GaAlPSb (space group P3m1), (11-20) surface, 12.3 Å film by SCAN (remark: doubtful: it includes the strain energy of another functional's geometry) => surface energy 0.49 J/m²
AlIn2Sb3 (space group #156), (11-20) surface, 9.1 Å thick film by DFT-LDA (remark: doubtful: it includes the strain energy of another functional's geometry) => surface energy 0.57 J/m²